Computed values

Experiment gives CuGaTe2 (I-42d) a formation enthalpy of -168.2 kJ/mol. With optB88-vdW, we obtain for CuGaTe2 (space group R3m) an E_form of -0.1 eV/atom.
With GGA-PBE, we obtain for Ga2B2N3P (space group Amm2) (remark: doubtful: it includes the strain energy of another functional's geometry) an E_form of -0.1 eV/atom.
With GGA-PBEsol, we obtain for Ge2Pb3C3Sn2 (space group R3m) (remark: doubtful: it includes the strain energy of another functional's geometry) an E_form of 1.0 eV/atom.
Calculations on rosiaite-type SrSb2O6 with r²SCAN yield an E_form of -2.2 eV/atom.
Experimentally, Al2Cu (I4/mcm) has a formation enthalpy of -9.75 kcal/mol (298 K). Calculations on C16 Al2Cu with SevenNet-0 (machine-learned potential) yield an E_form of -0.2 eV/atom.
With LDA, we obtain for Fe5Co3Ni2 (space group P4/mmm) an E_form of 0.1 eV/atom.
With GGA-PBE, we obtain for TiNbRu2 (space group P4/mmm) an E_form of -0.5 eV/atom.
Calculations on InGaBiI (space group P6_3mc) with r2SCAN+D3(BJ) (remark: doubtful: it includes the strain energy of another functional's geometry) yield an E_form of -0.1 eV/atom.
Calculations on KYTi2O6 (space group I-42m) with MACE-MPA-0+D3(BJ) (machine-learned potential) yield an E_form of -3.2 eV/atom.
With SevenNet-0 (machine-learned potential), we obtain for SnAl5 (space group C2/m) (remark: doubtful: it relaxed to a cell whose proportions differ from the given one's by over 8%) an E_form of 0.1 eV/atom.
Calculations on Ti2Pt2AlP (space group R3m) with PET-OMat-S (machine-learned potential) yield an E_form of -0.9 eV/atom.
With SevenNet-l3i5 (machine-learned potential), we obtain for TiVGeSi3 (space group C2) an E_form of -0.5 eV/atom.
With LAK, we obtain for Ba3HfNb2O9 (space group P4/mmm) (remark: doubtful: it includes the strain energy of another functional's geometry) an E_form of -3.3 eV/atom.
With GGA-PBEsol, we obtain for Ge2Sn4S3Se3 (space group P2/m) an E_form of -0.4 eV/atom.
Calculations on ordered VW0.5Mo0.5Te4 (space group P-6m2) with rev-vdW-DF2 yield an E_form of -0.2 eV/atom.
Calculations on GaSb3As4 (space group R3m) with GGA-PBEsol yield an E_form of 0.1 eV/atom.